Crystal & Space group & Case & Functional & Remark & Result \\
\hline
ZrO2 & P42/nmc & Ir on Zr's site, with the pure elements as reservoirs & HSE & an unsure finite-size correction; a hybrid suits this metal reservoir poorly; not checked against measurements & formation energy with Fermi level at valence band top (charge +7) -0.05 eV \\
B-Ta2O5 & C2/c & interstitial Cr, with the pure elements as reservoirs & HSE & a lower state may be missing; a hybrid suits this metal reservoir poorly; not checked against measurements & formation energy with Fermi level at valence band top (charge 0) 1.84 eV \\
cubic BN & No. 216 & interstitial F atom (F$_{\mathrm{i}}$), at the chemical-potential limit giving the lowest formation energy, Δμ(F) = -3.47 eV (elemental reference) & r2SCAN with HSE06 band edges & a lower state may be missing; not checked against measurements & formation energy with Fermi level at valence band top (charge +1) 9.33 eV; formation energy with Fermi level at valence band top (charge 0) 12.17 eV; formation energy with Fermi level at valence band top (charge -1) 16.01 eV; formation energy with Fermi level in mid gap 12.17 eV \\
zincblende GeSi & - & substitutional I impurity at the Ge site (I$_{\mathrm{Ge}}$), optimal growth conditions for doping, I at -1.06 eV and Ge at 0 eV on a chemical-potential scale where the pure elements are 0 & r2SCAN with HSE06 band edges & the defect may not keep this charge in a larger cell; not checked against measurements & formation energy with Fermi level at valence band top (charge -2) 8.15 eV \\
2H-S$_{2}$W & No. 194 & substitutional Na impurity at the W site (Na$_{\mathrm{W}}$), optimal growth conditions for doping, Na at -1.89 eV and W at -2.49 eV on a chemical-potential scale where the pure elements are 0 & r2SCAN+rVV10 with HSE06 band edges & the defect may not keep this charge in a larger cell; an unsure finite-size correction; not checked against measurements & formation energy with Fermi level at valence band top (charge -4) 9.22 eV \\
rhombohedral GeTe & - & substitutional Mo impurity at the Ge site (Mo$_{\mathrm{Ge}}$), optimal growth conditions for doping, Mo at -0.75 eV and Ge at 0 eV on a chemical-potential scale where the pure elements are 0 & r2SCAN+rVV10 with HSE06 band edges & not checked against measurements & formation energy with Fermi level at valence band top (charge +1) 1.43 eV; formation energy with Fermi level in mid gap 1.79 eV \\
cubic AsIn$_{4}$P$_{3}$ & No. 215 & interstitial Na atom (Na$_{\mathrm{i}}$), chemically ordered alloy, growth conditions giving the lowest formation energy, Δμ(Na) = -0.7 eV with respect to elemental Na & r2SCAN+rVV10 with HSE06 band edges + a hydrogenic model with r2SCAN's band mass & a lower state may be missing; not checked against measurements & formation energy with Fermi level at valence band top (charge 0) 1.05 eV \\
InN (indium nitride) & - & substitutional Ru impurity at the In site (Ru$_{\mathrm{In}}$), growth conditions Δμ_Ru = -0.97 eV and Δμ_In = 0 eV, measured from the elemental solids or gases & r2SCAN with HSE06 band edges & an unsure finite-size correction; not checked against measurements & formation energy with Fermi level at valence band top (charge +3) 0.58 eV; formation energy with Fermi level at valence band top (charge +2) 1.10 eV \\
2H-Se$_{2}$W & No. 194 & interstitial O atom (O$_{\mathrm{i}}$), at the chemical-potential limit giving the lowest formation energy, Δμ(O) = -2.5 eV (elemental reference) & r2SCAN+rVV10 with HSE06 band edges & a lower state may be missing; the defect may not keep this charge in a larger cell; not checked against measurements & formation energy with Fermi level at valence band top (charge -2) 5.70 eV \\
4H-CSi & - & substitutional Re impurity at the Si site (Re$_{\mathrm{Si}}$), at the 2b Wyckoff position, CN = 4 (C), d$_{avg}$ = 1.89 Å, growth conditions most favourable for incorporation, Δμ(Re) = -0.13 eV, Δμ(Si) = -0.59 eV, zero = pure element & r2SCAN with HSE06 band edges & not checked against measurements & formation energy with Fermi level at valence band top (charge +2) 2.01 eV; formation energy with Fermi level at valence band top (charge +1) 2.39 eV; formation energy with Fermi level at valence band top (charge 0) 4.47 eV; formation energy with Fermi level at valence band top (charge -1) 7.14 eV; formation energy with Fermi level at valence band top (charge -2) 10.79 eV; formation energy with Fermi level in mid gap 3.96 eV \\
2H-MoS2 & P63/mmc & Ca on Mo's site, in the growth that favours it most, with chemical potentials relative to the elements of -4.95 eV for Ca and -2.97 eV for Mo & r2SCAN+rVV10 with HSE06 band edges & an unsure finite-size correction; not checked against measurements & formation energy with Fermi level at valence band top (charge -3) 7.51 eV \\
wurtzite CdS & No. 186 & interstitial Cl atom (Cl$_{\mathrm{i}}$), at the chemical-potential limit giving the lowest formation energy, Δμ(Cl) = -1.35 eV (elemental reference) & r2SCAN+rVV10 with HSE06 band edges & a lower state may be missing; not checked against measurements & formation energy with Fermi level at valence band top (charge +1) 1.17 eV; formation energy with Fermi level at valence band top (charge -1) 3.15 eV; formation energy with Fermi level in mid gap 2.04 eV \\
monoclinic HfO$_{2}$ & No. 14 & substitutional Nb impurity at the Hf site (Nb$_{\mathrm{Hf}}$), optimal growth conditions for doping, Nb at -0.73 eV and Hf at -3.76 eV on a chemical-potential scale where the pure elements are 0 & r2SCAN with HSE06 band edges & not checked against measurements & formation energy with Fermi level at valence band top (charge +1) -3.41 eV; formation energy with Fermi level at valence band top (charge 0) 0.38 eV; formation energy with Fermi level at valence band top (charge -1) 4.77 eV; formation energy with Fermi level at valence band top (charge -2) 10.42 eV; formation energy with Fermi level in mid gap -0.56 eV \\
tetragonal perovskite BaO$_{3}$Ti & - & substitutional Na impurity at the Ti site (Na$_{\mathrm{Ti}}$), optimal growth conditions for doping, Na at -1.91 eV and Ti at -8.88 eV on a chemical-potential scale where the pure elements are 0 & r2SCAN with HSE06 band edges & the perfect host is probably unstable at 0 K; not checked against measurements & formation energy with Fermi level at valence band top (charge -3) 5.05 eV; formation energy with Fermi level in mid gap 0.09 eV \\
Si2ON2 & Cmc21 & interstitial Ta, with the pure elements as reservoirs & HSE & a lower state may be missing; a hybrid suits this metal reservoir poorly; not checked against measurements & formation energy with Fermi level at valence band top (charge 0) 6.83 eV; formation energy with Fermi level at valence band top (charge -1) 11.25 eV; formation energy with Fermi level at valence band top (charge -2) 16.70 eV; formation energy with Fermi level at valence band top (charge -3) 22.66 eV \\
monoclinic WO$_{3}$ (tungsten oxide) & No. 14 & interstitial P atom (P$_{\mathrm{i}}$), at the chemical-potential limit giving the lowest formation energy, Δμ(P) = -2.79 eV (elemental reference) & r2SCAN with HSE06 band edges & a lower state may be missing; not checked against measurements & formation energy with Fermi level at valence band top (charge +3) -5.56 eV \\